First-principles data

Compound	Space group	Case	Method	Remark	Result
CdCl2-type MgCl₂	-	nanosheet, 3 layers	HSE06@PBE	-	valence band maximum below the vacuum level 9.1 eV
monoclinic In₂Ga₃AlN₆	Cm, No. 8	neutral Alᵢ defect, 36-atom cell, from the pure elements	PBE	-	E_f 5.3 eV
hexagonal TaWTe₄	P-6m2, No. 187	Br_Te defect (next to 3 W), under -3% of biaxial strain in the (0001) plane, 25% Br	rev-vdW-DF2	doubtful	N(E) within ~0.4 eV of EF 0.903 states/eV per atom
tetragonal InPS₄	I-4, No. 82	Sn_P defect, 1 in 5	r2SCAN+D3(BJ)-ATM	-	substitution energy 1.5 eV